{"compound": "tetragonal Be3 Cd1 Te4", "space_group": "I-42m, No. 121", "method": "an optimally tuned hybrid (PBE-based, with a spin-orbit correction)", "theoretical E_g^dir − E_g (optimally tuned hybrid) [eV]": 0.02}
{"compound": "rhombohedral La1 S2 Tl1", "space_group": "R-3m, No. 166", "method": "an optimally tuned hybrid (PBE-based, with a spin-orbit correction)", "theoretical E_g^dir − E_g (optimally tuned hybrid) [eV]": 0.45}
{"compound": "triclinic As4 K12 O17", "space_group": "P1, No. 1", "method": "an optimally tuned hybrid (PBE-based, with a spin-orbit correction)", "theoretical E_g^dir − E_g (optimally tuned hybrid) [eV]": 0.00}
{"compound": "tetragonal Cd1 In2 P4 Si1", "space_group": "I-4, No. 82", "method": "an optimally tuned hybrid (PBE-based, with a spin-orbit correction)", "theoretical E_g^dir − E_g (optimally tuned hybrid) [eV]": 0.00}
{"compound": "rhombohedral Li1 O3 Te1", "space_group": "R3, No. 146", "method": "an optimally tuned hybrid (PBE-based, with a spin-orbit correction)", "theoretical E_g^dir − E_g (optimally tuned hybrid) [eV]": 0.65}
{"compound": "tetragonal Ag1 F1 Se1 Sr1", "space_group": "P4/nmm, No. 129", "method": "an optimally tuned hybrid (PBE-based, with a spin-orbit correction)", "theoretical E_g^dir − E_g (optimally tuned hybrid) [eV]": 0.00}
{"compound": "B2O3", "space_group": "C2/c", "method": "an optimally tuned hybrid (PBE-based)", "theoretical E_g^dir − E_g (optimally tuned hybrid) [eV]": 0.26, "optimally tuned short-range exact-exchange fraction [%]": 38.6, "⟨r²⟩ − ⟨r⟩² of the Wannier function used for tuning [Å²]": 0.70}
{"compound": "tetragonal Mg1 O2 Zn1", "space_group": "I41/amd, No. 141", "method": "an optimally tuned hybrid (PBE-based, with a spin-orbit correction)", "theoretical E_g^dir − E_g (optimally tuned hybrid) [eV]": 1.10}
{"compound": "monoclinic Ge2 In2 O7", "space_group": "P21/c, No. 14", "method": "an optimally tuned hybrid (PBE-based, with a spin-orbit correction)", "theoretical E_g^dir − E_g (optimally tuned hybrid) [eV]": 0.04}
{"compound": "monoclinic O4 Sb1 Tl1", "space_group": "P2/c, No. 13", "method": "an optimally tuned hybrid (PBE-based, with a spin-orbit correction)", "theoretical E_g^dir − E_g (optimally tuned hybrid) [eV]": 0.40}
{"compound": "hexagonal Cl6 Li3 Sc1", "space_group": "P63/mcm, No. 193", "method": "an optimally tuned hybrid (PBE-based)", "theoretical E_g^dir − E_g (optimally tuned hybrid) [eV]": 0.00, "optimally tuned short-range exact-exchange fraction [%]": 46.5, "⟨r²⟩ − ⟨r⟩² of the Wannier function used for tuning [Å²]": 1.33}
{"compound": "InAlSb2", "space_group": "P-4m2", "method": "an optimally tuned hybrid (PBE-based, with a spin-orbit correction)", "theoretical E_g^dir − E_g (optimally tuned hybrid) [eV]": 0.00}
{"compound": "monoclinic Al16 As1 P15", "space_group": "P2/m, No. 10", "method": "an optimally tuned hybrid (PBE-based, with a spin-orbit correction)", "theoretical E_g^dir − E_g (optimally tuned hybrid) [eV]": 0.11}
{"compound": "Ga4AlN5", "space_group": "I-4m2", "method": "an optimally tuned hybrid (PBE-based, with a spin-orbit correction)", "theoretical E_g^dir − E_g (optimally tuned hybrid) [eV]": 0.00}
{"compound": "alpha-LiGaO2", "method": "an optimally tuned hybrid (PBE-based, with a spin-orbit correction)", "theoretical E_g^dir − E_g (optimally tuned hybrid) [eV]": 0.19}
{"compound": "Ga2TaSbO8", "space_group": "C2/c", "method": "an optimally tuned hybrid (PBE-based, with a spin-orbit correction)", "theoretical E_g^dir − E_g (optimally tuned hybrid) [eV]": 0.00}